Computed values

hexagonal AlN (P6<sub>3</sub>mc, hexagonal), brittle cleavage along a (10-10) sheet of Se solutes occupying N lattice sites, wurtzite structure, 1.62 Se per nm² or 1 per 4 primitive cells of the plane, neutral cell, cut between atomic planes 1.79 Å apart, with Al and N outermost on both sides by r2SCAN (remark: not checked against measurements) → rigid ΔW<sub>sep</sub> per Se atom (doped minus pure crystal) -4.01 eV, critical cleavage stress σ<sub>c</sub> for rigid separation 39.7 GPa, relative change in peak traction with respect to the pure crystal -11.0 %